r2SCAN + Landauer transport predicts that F_i at the fcc Cu asymmetric Σ75 (3 -4 0)/(2 -11 10) GB (52.2° misorientation) (site no. 33 of 62 in order of increasing energy from a machine-learning potential, 1.04 solutes per nm²) (remark: this method missed its lab check on pure metals' clean boundaries; the solute changed the boundary's structure) has a solute-induced increase in specific grain boundary resistance of 0.089 fΩ m², an area-normalized resistance of 0.284 fΩ m², a mean electron reflectance of 24.9 % and a conductance per area from the Landauer formula of 0.8768 ×10¹⁵ S/m².
LAK + Landauer transport predicts that P-decorated Σ5 (210)[001] symmetric tilt GB in face-centred cubic Ir (Ir-site substitution, solute areal density 6.05 nm⁻²) (remark: the same calculation in r2SCAN missed its lab check on pure metals' clean boundaries; the solute changed the boundary's structure; may not be converged) has a solute-induced increase in specific grain boundary resistance of 0.411 fΩ m², an area-normalized resistance of 0.895 fΩ m², a mean electron reflectance of 64.4 % and a conductance per area from the Landauer formula of 0.7193 ×10¹⁵ S/m².
PBEsol + Landauer transport predicts that Ni substituting for Al at the Σ9 (221)[1-10] symmetric tilt grain boundary in CsCl-type NiAl (1.35 solute atoms per nm²) (remark: the same calculation in r2SCAN missed its lab check on pure metals' clean boundaries; a lower structure may exist; may not be converged) has a solute-induced increase in specific grain boundary resistance of 0.070 fΩ m², an area-normalized resistance of 1.13 fΩ m², a mean electron reflectance of 54.6 % and a conductance per area from the Landauer formula of 0.4835 ×10¹⁵ S/m².
LAK + Landauer transport predicts that O at the asymmetric 61.9° grain boundary (1 -5 5)/(-7 -1 1) (Σ17) in bcc Mo (lowest arrangement found, 1.41 solute atoms per nm²) (remark: the same calculation in r2SCAN missed its lab check on pure metals' clean boundaries; the solute changed the boundary's structure) has a solute-induced increase in specific grain boundary resistance of 0.121 fΩ m², an area-normalized resistance of 1.15 fΩ m², a mean reflection coefficient for electrons arriving from the (1 -5 5) grain of 55.9 %, a mean reflection coefficient for electrons arriving from the (-7 -1 1) grain of 58.4 % and a conductance per area from the Landauer formula of 0.4989 ×10¹⁵ S/m².
r2SCAN + Landauer transport gives Ta at the (10-13)[1-210] symmetric tilt grain boundary in hcp Ru (Ru-site substitution, solute areal density 2.25 nm⁻²) (remark: this method missed its lab check on pure metals' clean boundaries; may not be converged) a solute-induced increase in specific grain boundary resistance of 0.105 fΩ m², an area-normalized resistance of 0.424 fΩ m², a mean electron reflectance of 42.7 % and a conductance per area from the Landauer formula of 1.007 ×10¹⁵ S/m².
PBEsol + Landauer transport predicts that Ta at the Σ5(001) twist GB in fcc Rh (Rh-site substitution, solute areal density 1.38 nm⁻²) (remark: the same calculation in r2SCAN missed its lab check on pure metals' clean boundaries; may not be converged) has a solute-induced increase in specific grain boundary resistance of 0.046 fΩ m², an area-normalized resistance of 0.467 fΩ m², a mean electron reflectance of 52.5 % and a conductance per area from the Landauer formula of 1.124 ×10¹⁵ S/m².
r2SCAN + Landauer transport gives interstitial O at the asymmetric 52.2° grain boundary (3 -4 0)/(2 -11 10) (Σ75) in bcc W (site ranked 61 of 117 from the most stable by a learned potential, 0.66 solute atoms per nm²) (remark: this method missed its lab check on pure metals' clean boundaries) a solute-induced increase in specific grain boundary resistance of -0.005 fΩ m², an area-normalized resistance of 1.62 fΩ m², a mean reflection coefficient for electrons arriving from the (3 -4 0) grain of 56.7 %, a mean reflection coefficient for electrons arriving from the (2 -11 10) grain of 57.1 % and a conductance per area from the Landauer formula of 0.3513 ×10¹⁵ S/m².
r2SCAN + Landauer transport predicts that C substituting for Si at the Σ3 (112)[1-10] symmetric tilt grain boundary in fluorite CoSi2 (solute coverage 2.89 atoms/nm²) (remark: this method missed its lab check on pure metals' clean boundaries; the solute changed the boundary's structure; may not be converged) has a solute-induced increase in specific grain boundary resistance of 0.99 fΩ m², an area-normalized resistance of 2.70 fΩ m², a mean electron reflectance of 68.7 % and a conductance per area from the Landauer formula of 0.2543 ×10¹⁵ S/m².
LAK + Landauer transport gives the θ-CuAl2 (101)[010] symmetric tilt grain boundary with Mg replacing Cu (solute coverage 4.34 atoms/nm²) (remark: the same calculation in r2SCAN missed its lab check on pure metals' clean boundaries; a lower structure of the clean boundary exists; the solute changed the boundary's structure; may not be converged) a solute-induced increase in specific grain boundary resistance of 0.175 fΩ m², an area-normalized resistance of 0.852 fΩ m², a mean electron reflectance of 44.9 % and a conductance per area from the Landauer formula of 0.5272 ×10¹⁵ S/m².
PBEsol + Landauer transport predicts that interstitial H at the (131) twin boundary in C54 TiSi2 (2.74 solute atoms per nm², with a the shortest axis and c the longest) (remark: the same calculation in r2SCAN missed its lab check on pure metals' clean boundaries; may not be converged) has a solute-induced increase in specific grain boundary resistance of 0.060 fΩ m², an area-normalized resistance of 1.98 fΩ m², a mean electron reflectance of 55.2 % and a conductance per area from the Landauer formula of 0.2793 ×10¹⁵ S/m².
LAK + Landauer transport predicts that substitutional Si on the Ru site at the Σ7(321)[-111] symmetric tilt grain boundary in CsCl-type RuAl (solute coverage 1.0 atoms/nm²) (remark: the same calculation in r2SCAN missed its lab check on pure metals' clean boundaries; may not be converged) has a solute-induced increase in specific grain boundary resistance of 0.090 fΩ m², an area-normalized resistance of 1.27 fΩ m², a mean electron reflectance of 63.4 % and a conductance per area from the Landauer formula of 0.4988 ×10¹⁵ S/m².
LAK + Landauer transport predicts that S at the asymmetric 104° grain boundary (2 -3 5)/(-1 0 -1) in MnP-type NiSi (putative ground state, 3.16 solutes/nm²) (remark: the same calculation in r2SCAN missed its lab check on pure metals' clean boundaries; the solute changed the boundary's structure; a lower structure may exist; may not be converged) has a solute-induced increase in specific grain boundary resistance of 0.29 fΩ m², an area-normalized resistance of 2.30 fΩ m², a mean reflection coefficient for electrons arriving from the (2 -3 5) grain of 56.3 %, a mean reflection coefficient for electrons arriving from the (-1 0 -1) grain of 59.3 % and a conductance per area from the Landauer formula of 0.2510 ×10¹⁵ S/m².